Q: What does DFT (r2SCAN) give for monoclinic As<sub>2</sub>O<sub>3</sub>F<sub>4</sub>(110) surface [#15]?
A: The E<sub>surf</sub> is 0.07 J m⁻².

Q: What does DFT (r2SCAN) give for cubic Ga<sub>3</sub>Fe<sub>3</sub>Ge<sub>4</sub> [#229]?
A: The largest local moment is 2.01 Bohr magnetons, the μ_0M_s is 0.00 T, the Fermi-level spin polarization magnitude is 0.00 % and the ferromagnetic stabilization energy relative to the lowest competing magnetic order is -85 meV per magnetic atom.

Q: What does r2SCAN+U give for orthorhombic FeBi<sub>3</sub>O<sub>6</sub> [#36]?
A: The resultant moment per magnetic site with spin orientations relaxed is 0.00 Bohr magnetons.

Task: estimate the r2SCAN+rVV10 result for Rh3Zn9As7 [P1] (no spin).
Answer: cell volume per atom 17.2 Å³ per atom

Task: estimate the r2SCAN+rVV10 result for triclinic WMg<sub>3</sub>P<sub>4</sub> [#2].
Answer: cell volume per atom 18.5 Å³ per atom

Task: estimate the DFT (r2SCAN) result for tetragonal Ru<sub>2</sub>SrO<sub>4</sub> [#141].
Answer: magnetic moment 0.57 Bohr magnetons per atom

Task: estimate the r2SCAN+rVV10 result for hexagonal NiSi<sub>2</sub>S<sub>5</sub> [#194].
Answer: formation energy -0.40 eV/atom

Q: What does DFT (r2SCAN) give for Th2IrCd [Fm-3m]?
A: The cell volume per atom is 25.1 Å³ per atom.

Task: estimate the DFT (r2SCAN) result for TiMo3N4 [P-3m1].
Answer: formation energy -0.81 eV/atom

Q: What does r2SCAN+U give for the (110) surface of MoF3 [Pm-3m]?
A: The E<sub>surf</sub> is 1.00 J m⁻².

Q: What does DFT (r2SCAN) give for monoclinic YSm<sub>2</sub>LiTe<sub>5</sub> [#12]?
A: The formation energy is -1.63 eV/atom.

Q: What does r2SCAN+rVV10 give for YAu3P2 [C2/c]?
A: The formation energy is -0.58 eV/atom.